Calculated properties

| Formula | Space group | Functional | Average volume per atom [Å³/atom] |
|---|---|---|---|
| cubic YOH | F-43m | DFT-PBEsol | 12.0 |